Q: What does PET-OMat-S (machine-learned potential) give for intermetallic Pt3Au6ZnHg2 [Cmm2]?
A: The isotropic shear modulus μ (Hill approximation) is 17.98 GPa, the VRH-averaged elastic modulus E is 51.47 GPa, the max. Γ phonon freq. (computed cell) is 153.9 cm-1, the enthalpy of mixing ΔH_mix from the P4mm end members PtAu2Zn and PtAu2Hg is 13.69 meV per atom, the Poisson's ratio (Voigt–Reuss–Hill average) is 0.431 and the longitudinal sound speed in the polycrystalline material is 2.917 km/s.